We ran DFT-r2SCAN on TiVGaC (P-6m2) and found that its ⟨V_Bader⟩(Ti) is 9.4 Å³, its ⟨V_Bader⟩(V) is 9.7 Å³, its ⟨V_Bader⟩(Ga) is 19.6 Å³ and its ⟨V_Bader⟩(C) is 11.6 Å³.